Task: estimate the HISS result for Rb3As2 in C2/c.
Answer: mean density of states in a window of roughly ±0.4 eV centred on EF 0.789 states/eV per atom

Task: estimate the PBEsol result for the (100) surface of HfWSi in Pnma (3.4 Å film).
Answer: surface formation energy 3.1 J/m²